reaction acac* → CH3CCHC(CH3)O* + O* on Al/Cu-terminated θ-CuAl2(101), acac: acetylacetonate by rev-vdW-DF2 (remark: not checked against measurements; the surface itself rearranges) -> ΔE_rxn (species adsorbed separately) -0.79 eV
pristine (010) facet of β-phase Ga2O3, etch step *GaCl2 + HCl(g) → *GaCl2-Cl + H (on 1 O), where Cl is shared with Ga (HCl splitting its H-Cl bond; once the site has reacted with 2 HCl), in-plane cell area of 1.37 nm² by rev-vdW-DF2//r²SCAN+rVV10 (remark: not checked against measurements; other bonds change too; the surface is metastable, as it has a lower form) -> E(product) − E(separated reactants) -1.67 eV